GGA-PBE gives the (11-20) face of AlBN2 [#160] (8.6 Å film) an average distance from each atom to its closest neighbor of 1.598 angstrom, a separation of the film's two opposite outermost atomic planes of 7.468 angstrom and a closest atom–atom distance of 1.464 angstrom.

GGA-PBE gives the (110) face of chalcopyrite LiGaTe2 (9.1 Å film) an average distance from each atom to its closest neighbor of 2.633 angstrom, a separation of the film's two opposite outermost atomic planes of 7.670 angstrom and a closest atom–atom distance of 2.502 angstrom.